crystal & space group & system & functional & surface energy per unit area [J/m^2] \\
\hline
NbP2 & C2/m & (110) surface, 12.0 Å film & r2SCAN meta-GGA & 1.60 \\